Computed values

| formula | symmetry | system | functional | E_f [eV] |
|---|---|---|---|---|
| rhombohedral Cd1 Hg1 S1 Te1 | R3m | neutral Va_S, S-rich growth conditions | r2SCAN+rVV10 | 1.85 |
| SbTe2F6 | P-1 | neutral Te vacancy, Te-rich | r2SCAN+rVV10 | 1.04 |
| SrZnSnSe4 | Ama2 | neutral Zn vacancy, Zn-rich | r²SCAN | 3.32 |
| orthorhombic ordered HgTe₀.₂₅Se₀.₇₅ | Pmn2₁ | neutral Va_Hg, Hg-rich growth conditions | r2SCAN+rVV10 | 1.37 |
| orthorhombic As1 Au3 Ca2 | Fmmm | neutral Va_Ca, Ca-rich growth conditions | r²SCAN | 3.04 |
| rock-salt barium monoselenide | - | neutral Va_Se, Se-rich growth conditions | r2SCAN+rVV10 | 4.94 |
| Cu2CdSnTe3Se | Cm | neutral Cu vacancy, Cu-rich | r²SCAN | 0.21 |
| tetragonal Ag1 Al1 As2 In2 Te2 | P4̄m2 | neutral Va_Ag, Ag-rich growth conditions | r2SCAN+rVV10 | 0.13 |